## AlGeTh (#109)
DFT-r2SCAN results
formation energy: -0.60 eV/atom

## BaPbSr (#62)
r2SCAN+rVV10 results
density: 5.76 g/cm³
cohesive energy: 3.18 eV/atom